{"compound": "corundum (Al₂O₃)", "system": "Zn–vacancy complex (Zn(Al)–V(O)), charge 0, spin 1/2, about C1 symmetry, nucleus: Al with 5 O at 1.83 to 1.95 Å, 3.09 Å from the atom with the most spin", "method": "r²SCAN on HSE06 geometries", "quadrupole coupling constant CQ(²⁷Al) [MHz]": 6.52, "Voronoi atomic spin population ρ [electrons]": 0.190}
{"compound": "wurtzite AlN", "space_group": "P63mc", "system": "Y on Al's site next to Zr on Al's site, charge 0, spin 1/2, about Cs symmetry, nucleus: Al with 4 N at 1.84 to 1.90 Å, 5.59 Å from the atom with the most spin, mean of 2 alike", "method": "HSE06", "quadrupole coupling constant CQ(²⁷Al) [MHz]": 3.36, "EFG asymmetry (Vxx − Vyy)/Vzz": 0.50, "Voronoi atomic spin population ρ [electrons]": 0.001}